{"compound": "MnTi2O5", "space_group": "C2/c", "method": "DFT-HSE06", "calculated band gap [eV]": 2.46}
{"compound": "ZrNi8", "space_group": "I4/mmm", "method": "DFT-r2SCAN", "calculated band gap [eV]": 0.00}
{"compound": "Sr(PF6)F", "space_group": "P-1", "method": "DFT-HSE06", "calculated band gap [eV]": 9.16}
{"compound": "Cs2SnS4", "space_group": "C2/m", "method": "DFT-HSE06", "calculated band gap [eV]": 2.97}
{"compound": "MgPt5Ag2", "space_group": "I4/mmm", "method": "DFT-r2SCAN", "calculated band gap [eV]": 0.00}
{"compound": "C9H13Cl3N2O", "space_group": "P-1", "method": "r2SCAN+rVV10", "calculated band gap [eV]": 3.40}
{"compound": "BeRe2O8", "space_group": "P-3m1", "method": "r2SCAN+rVV10", "calculated band gap [eV]": 4.12}
{"compound": "NH4Zn(HPO4)(H2PO4)", "space_group": "P2_1/c", "method": "r2SCAN+rVV10", "calculated band gap [eV]": 5.29}
{"compound": "NaFe3O5", "space_group": "Pnnm", "method": "DFT-HSE06", "calculated band gap [eV]": 2.33}
{"compound": "Zr4RuPd", "space_group": "P4/mmm", "method": "DFT-r2SCAN", "calculated band gap [eV]": 0.00}
{"compound": "Pa3N4Se", "space_group": "P4/mmm", "method": "DFT-HSE06", "calculated band gap [eV]": 0.00}
{"compound": "RbTlGeSeS2", "space_group": "C2/m", "method": "DFT-HSE06", "calculated band gap [eV]": 2.29}
{"compound": "C16H13NO4", "space_group": "P-1", "method": "DFT-HSE06", "calculated band gap [eV]": 2.81}
{"compound": "Li2Zr2CoIrSn2", "space_group": "P-4m2", "method": "DFT-HSE06", "calculated band gap [eV]": 1.38}
{"compound": "Ba6Bi2PS", "space_group": "P2_1/c", "method": "DFT-HSE06", "calculated band gap [eV]": 0.00}
{"compound": "Sr2MgPd3As4", "space_group": "P-4m2", "method": "DFT-r2SCAN", "calculated band gap [eV]": 0.00}